DFT results

PBEsol + Boltzmann transport predicts that ruthenium antimonide (RuSb) (Pnma, #62) (remark: the same calculation in r2SCAN missed its lab check; the mean free path is too short for Boltzmann transport to be reliable) has an electron mean free path at 295 K, as ρλ over the phonon-limited resistivity (along a) of 1.48 nm, an electron mean free path at 295 K, as ρλ over the phonon-limited resistivity (along b) of 2.45 nm, an electron mean free path at 295 K, as ρλ over the phonon-limited resistivity (along c) of 1.75 nm, a current-weighted electron mean free path at 295 K (along a) of 1.81 nm, a current-weighted electron mean free path at 295 K (along b) of 2.90 nm and a current-weighted electron mean free path at 295 K (along c) of 2.08 nm. LC-ωPBE-D3(BJ)/SMD//B3LYP-D4 predicts that the aqueous cleavage of the Ge-O bond of GeH2(GeH3)-OH (a cluster model of germanium) by H2O2 (keeping its O-O bond) (associative pathway, 3 additional explicit waters, etchant concentration 1 mol/L) (remark: this method missed its lab check) has a Gibbs energy barrier at 25 °C (largest rise from the reactants or any minimum reached first) of 97.9 kJ/mol and a log10 of the Eyring rate per bond in s⁻¹ (25 °C, 1 mol/L of etchant) of -4.4. r2SCAN ΔSCF on r2SCAN+rVV10 geometries gives clean m-HfO2(-111) (remark: its lab check passed, but had no case like this) a core-level O 1s binding energy (interior line, about 4 Å deep, from the vacuum level, calibrated to one measured line) of 535.48 eV. HSE06 on r2SCAN geometries gives an O atom (bonded to 2 In, 1 Ga and 1 Zn; 2.79 Å from the defect) at an O vacancy holding one H (charge -1; as H on metal; the missing O was bonded to 2 In and 1 Zn; nearest metals In at 1.6 Å, In at 2.1 Å, In at 2.2 Å, Zn at 2.6 Å and Zn at 3.1 Å) in amorphous multicomponent oxide with In, Ga and Zn cations in a mole ratio of 3:1:1 (remark: such values missed their lab check; a learned potential made the glass; it may ionize in a larger cell; metals trap two of the electrons, and in HSE06 such forms are almost never as stable as charge +1) a quadrupole coupling C_Q of ¹⁷O of -2.20 MHz. ωB97M-V//ωB97X-D3(BJ) gives the gas-phase dissociative electron attachment e⁻ + SiH2(tBu) → SiH2 + tBu⁻ (remark: not checked against measurements) a thermochemical threshold energy at 0 K of 2.36 eV. HSE06 on r2SCAN geometries predicts that an O atom (neighbours Zn at 1.94 Å (which has 4 O), In at 2.15 Å (5 O), Zn at 2.16 Å (5 O), In at 2.24 Å (5 O); 3.34 Å from the defect) at an O vacancy holding one H (charge +1; as H on metal; the missing O was bonded to 1 In and 2 Zn; nearest metals Zn at 2.0 Å, Zn at 2.2 Å, In at 2.5 Å, Zn at 3.0 Å and In at 3.1 Å) in amorphous multicomponent oxide with In, Ga and Zn cations in a mole ratio of 2:1:3 (remark: such values missed their lab check; a learned potential made the glass) has a quadrupole coupling C_Q of ¹⁷O of -3.99 MHz and a field-gradient asymmetry η of 0.88. r2SCAN gives an In atom (bonded to 5 O; 3.98 Å from the defect) at an O vacancy holding two H (charge 0; as two H on metals; the missing O was bonded to 4 In; nearest metals In at 2.1 Å, In at 2.2 Å, In at 2.6 Å, In at 2.6 Å and In at 3.5 Å) in amorphous In-Ga-O with In:Ga = 2:1 (remark: such values missed their lab check, which had only other elements; a learned potential made the glass) a quadrupole coupling C_Q of ¹¹⁵In of 277 MHz and a field-gradient asymmetry η of 0.43. ωB97X-D3(BJ) gives gaseous GeEtCl3 (name: trichloro(ethyl)germane) a Hirshfeld charge on the Ge atom of 0.42 e, a Hirshfeld charge on the ethyl ligand of -0.01 e and a Hirshfeld charge on each Cl atom of -0.14 e. r2SCAN+rVV10 gives polar orthorhombic (Pca21) ZrO2 ((111) epitaxial film, in-plane biaxial strain +1%) (remark: not checked against measurements) a mean static permittivity (at fixed strain) of 26.1, a static permittivity normal to the film (at fixed strain) of 25.5, a mean optical permittivity of 5.06, a static permittivity along the long axis a (at fixed strain) of 22.0, a static permittivity along b (at fixed strain) of 28.3 and a static permittivity along the polar axis c (at fixed strain) of 28.1. transition-state theory on HSE06-D3(BJ)//r2SCAN+rVV10 gives bis(ethylcyclopentadienyl)ruthenium adsorbed on a full inhibitor layer of (dimethylamino)trimethylsilane (bound by SiMe3(NMe2) + H* → SiC3H9* + C2H7N; 2.7 per nm²) on amorphous WO3 with an OH density of 4.1 nm⁻², as a model of native W oxide (slab cell with a surface area of 1.46 nm²) (remark: not checked against measurements; one patch of a glass that a learned potential made; with estimated vibrations) a Arrhenius activation energy of molecular desorption (250 °C) of 0.64 eV, a log10 of the rate constant of molecular desorption in s⁻¹ (150 °C) of 10.6, a log10 of the rate constant of molecular desorption in s⁻¹ (250 °C) of 12.1 and a log10 of the rate constant of molecular desorption in s⁻¹ (350 °C) of 13.1. PBEsol ΔSCF on r2SCAN+rVV10 geometries predicts that a C atom (bonded to 2 H, C and Al; one of 2 alike) of intact adsorbed AlEt3 on adsorbate-free Cu(111) (1.14 nm⁻² coverage) (remark: not checked against measurements) has a core-level C 1s binding-energy shift (relative to C bonded to 2 H, C and Al in gaseous AlEt3, after adding the adsorbate-free surface's work function) of -1.44 eV. r2SCAN+rVV10 predicts that a carbon-on-tin substitution (C_Sn) in α-SnO (P4/nmm, #129) has a Bader charge of the C atom (defect charge 0) of 1.17 e.